crystal	space group	case	theory	remark	CBM effective mass [m_0]	observed
spinel MoNa₂O₄	-	-	GGA-PBE	doubtful	4.55	-
As₂O₃	#43	-	GGA-PBEsol	-	1.16	-
SiTe₂	#122	-	rev-vdW-DF2	-	0.41	-
elpasolite F₆InKRb₂	-	biaxially strained by +1.2% in the (001) plane	r²SCAN	-	0.56	-
AgAlCl₆K₂	#225	biaxially strained by -0.8% in the (001) plane	GGA-PBEsol	-	0.31	-
Zr2Se3S	-	sheet, -3% biaxial strain in its plane	MS2	-	0.33	-
GeMgO₃	#148	at the lattice parameters of MgSiO₃	r²SCAN	-	0.41	-
HfO₈Si₃	#42	-	GGA-PBEsol	-	0.66	-
ordered Ga₀.₅Al₁.₅O₃	#6	-	GGA-PBE	-	0.47	-
anatase-type O₂Sn	-	-	r²SCAN	-	0.25	O2Sn (P42/mnm): electron mass 0.3 m_e (density-of-states)
NaLiY2Se4	Cm	-	mBJ	-	0.54	-
beta-As₂Mg₃	-	biaxially strained by +2% in the (10-10) plane	revTPSS	doubtful	0.25	-
Cd₂Pb₃S₃Se₂	#160	-	GGA-PBE	doubtful	0.20	-
GeSiO4	I41md	+2.25% uniaxial strain along [001]	WC	-	0.34	-
O₆SnSr₂Ti	#225	-	GGA-PBEsol	doubtful	3.06	-
ScLaO3	R3c	-	GGA-PBEsol	-	2.62	-
ordered CdS₀.₈Se₀.₂	#8	-	WC	-	0.10	-
ordered Sn₀.₆₂₅Ge₀.₃₇₅O	#44	biaxially strained by +0.75% in the (001) plane	rVV10	-	0.31	-
WMoS2Se2	Pm	+2% biaxial strain in the (001) plane	PBE+D3(BJ)	-	0.71	-
Na₃S₄Ta	#217	-	GGA-PBEsol	-	1.23	-
HfO₆Si₂	#21	applied [100]–[001] shear of +3.6%	GGA-PBEsol	-	0.57	-
AlIn₂N₈Sc₅	#156	-	GGA-PBE	-	0.32	-
SiO2	Pna21	+1.5% shear strain between [100] and [010]	optB88-vdW	-	0.55	SiO2 (amorphous): electron mass 0.5 m_e (film, tunnelling effective mass, thermally grown thin oxide, Fowler-Nordheim tunnelling)
AlGaN₄Sc₂	#156	-1.2% [1-100] uniaxial strain	GGA-PBEsol	-	0.29	-
AlN₆Sc₅	#157	-	WC	-	0.45	-
ordered W₀.₇₅Mo₀.₂₅O₃	#25	biaxially strained by +2.25% in the (001) plane	GGA-PBE	doubtful	0.24	-
NTa	#109	-	GGA-PBEsol	-	0.45	-
zircon-type HfO₄Si	-	-	LAK	doubtful	3.48	-
GePtZr	#216	-	SCAN	-	1.16	-
I₃K₄P₃	#8	-	GGA-PBE	doubtful	1.42	-
Al₂GaN₄Sc	#6	biaxially strained by +0.8% in the (001) plane	DFT-LDA	-	0.31	-
HfO₆Sr₂Zr	#38	-	r²SCAN	doubtful: the result may have an error that comes from the set-up or the analysis	0.65	-